DFT results

1. α-cristobalite SiO$_{2}$(101) terminated by 4.9 non-geminal single silanol groups per nm², reaction O-WF5* + ZnEt2 → O-WEtF4* + ZnEtF (ligand swap with a co-reactant; following O-H* + WF6 → O-WF5* + HF; the grafted W is bonded to one O of the surface), 1.63 nm² cell: RPBE//r²SCAN+rVV10 (remark: not checked against measurements; a higher saddle may lie on the way) activation barrier from the adsorbed state 0.96 eV, transition-state energy relative to the separated reactants 1.39 eV, ΔE‡_rev (adsorbed products) 0.74 eV, E$_{a}$,overall incl. desorption (largest energy increase from any state to a later one) 1.39 eV
2. H-covered Si(111) with one adatom bound to each topmost Si, etch step (*Si)3Si• + CHF3(g) → (*Si)3SiF + CHF2(g) (the dangling bond taking F from CHF3), 1.15 nm² cell: HSE06-D3(BJ)//r²SCAN+rVV10 (remark: this method missed its lab check on barriers; semilocal DFT tends to lower or remove radicals' barriers) energy barrier from the adsorbed reactants to the transition state 1.43 eV, transition-state energy relative to the separated reactants 1.29 eV, ΔE‡_rev (adsorbed products → TS) 1.64 eV, effective activation energy E$_{a}$,eff (largest rise from any state to any subsequent state, desorption included) 1.43 eV